| Crystal | Symmetry | Case | Method | Remark | Result | experiment |
|---|---|---|---|---|---|---|
| WGeSi | #107 | vanadium dopant on a W site, doped with 20% vanadium | PBEsol | - | lattice constant a 3.243 Å; lattice constant c 8.005 Å; mean distance from the doped site to its 10 nearest neighbours 2.623 Å; change in volume per atom -0.953 % | - |
| Al₃PAs₂ | #119 | (1 0 0) facet, 9.9 Å thick film | HSE06@PBE | - | ionization potential 5.84 eV | - |
| potassium monoxide | #147 | (0001) facet, 13.6 Å thick film | PBE | - | electron affinity 1.45 eV | - |
| CoPtSi4 | P4/mmm | (101) surface, 12.8 Å film | PBE | - | density of states within about 0.2 eV of the Fermi level 0.273 states/eV per atom | - |
| TeS₃ | #229 | (1 1 1) facet, 6.4 Å thick film | MACE-MPA-0 (machine-learned potential) | - | surface energy -0.20 J/m2 | - |
| SnGeSi₁₀ | #8 | - | PET-MAD-S 1.6 (machine-learned potential) | - | shear modulus (Hill average) 50.51 GPa; Young's modulus (Hill average) 125.4 GPa; Poisson's ratio (Hill average) 0.241; Vickers hardness (empirical estimate) 7.627 GPa | - |
| Tl2ZnI3Cl | P21 | - | AM05 | - | formation energy -0.95 eV/atom | - |
| ScGaO₃ | #12 | - | r2SCANh | - | theoretical widest gap near the Fermi level 5.065 eV; theoretical gap between filled and empty levels 5.065 eV | - |
| GaTe | - | sheet | HSE06@PBE | - | electron affinity 3.23 eV | - |
| InGaAlN₃ | #8 | - | SevenNet-0 (machine-learned potential) | - | volume 12.8 Å³/atom | - |
| Zr₆CN₅ | #65 | O dopant on a N site (O_N) (site 3 of 3), doped with 10% oxygen | PBEsol | - | density of states within about 0.4 eV of the Fermi level 0.315 states/eV per atom | - |
| PbAl2S4 | Cccm | neutral H interstitial, 28-atom cell | PBEsol | - | net spin moment of the cell 1 μB; largest spin moment on one atom 0.109 μB | - |
| Nb4CN | P21/m | - | LDA | doubtful: it includes the strain energy of another functional's geometry | formation energy -0.81 eV/atom | - |
| WTiSe₂Te₂ | #187 | P dopant on a Se site (P_Se), doped with 12.5% phosphorus | optB88-vdW | - | density of states within about 0.4 eV of the Fermi level 0.534 states/eV per atom | - |
| BaSrBi | #139 | (1 0 0) facet, 7.6 Å thick film | PBEsol | - | surface energy 0.44 J/m2 | - |
| Pt₂Au | #15 | - | PBEsol | - | volume 15.7 Å³/atom | - |
| wurtzite aluminium phosphide | #186 | (101̄0) facet, 6.7 Å thick film | HSE06 | - | theoretical band gap 2.59 eV | bulk AlP (phase not stated): band gap = 2.45 eV (approximate) |
| Bi2SSe2 | R-3m | sheet, 2 layers | LDA | - | cleavage energy 0.27 J/m2 | - |
| antiperovskite Ca3SnO | Pm-3m | - | MACE-MPA-0 (machine-learned potential) | - | longitudinal speed of sound in a polycrystal 5.723 km/s; transverse speed of sound in a polycrystal 3.480 km/s; elastic Debye temperature 401.9 K | - |
| NbSnS₄ | #164 | Te dopant on a S site (Te_S) (next to 3 Nb), 1/16 substitution | LDA | doubtful: it includes the strain energy of another functional's geometry | substitution energy 1.01 eV | - |
| AgIn | #12 | (1 0 0) facet, 4.9 Å thick film | PBE | doubtful | density of states within about 0.2 eV of the Fermi level 0.464 states/eV per atom | - |
| LaPd₃Pt₂ | #191 | - | PET-OMat-S (machine-learned potential) | - | formation energy -0.64 eV/atom | - |
| lanthanum diiodide | #139 | nanosheet, 1 ML | revPBE | - | density of states within about 0.2 eV of the Fermi level 0.310 states/eV per atom | - |
| L10 NiFe | P4/mmm | (110) surface, 8.7 Å film | LDA | doubtful: it includes the strain energy of another functional's geometry | surface energy 3.03 J/m2 | - |